First-principles data

formula, system, theory, remark, "core-level Ir 4f7/2 binding energy (from the Fermi level, calibrated to one measured line) [eV]", core-level Ir 4f7/2 binding-energy shift (relative to the substrate's own line) [eV]
bare Ir(111), "surface Ir atom (bonded to 9 Ir, and to Cl of the adsorbate; level with the adsorbate-free surface's top heavy atom; one of 6 alike) beside reacted SnCl4 (split into Cl3Sn (on Ir) and Cl (on Ir)), coverage 0.98 per nm²", PBEsol ΔSCF on r2SCAN+rVV10 geometries, "its lab check passed, but had no case like this; other products may be lower", 60.49, -0.32